compound  space group  theory  remark  energy relative to the composition-weighted average of Pb4SSeTe2 and Cd4SSeTe2 in their Pmmm forms [meV/atom]
Pb3Cd5S2Se2Te4  Fmmm  DFT (LDA)  doubtful: it includes the strain energy of another functional's geometry  40.71